DFT (PBEsol) predicts that Ru on the Ir site (next to 10 Ir and 2 Mn) in tetragonal MnIr8 (space group #139) (1 in 24) has a DOS near EF (about ±0.4 eV) of 0.886 states/eV per atom, a spin polarization around the Fermi energy of 3.27 % and a maximum local spin moment of 2.064 Bohr magnetons.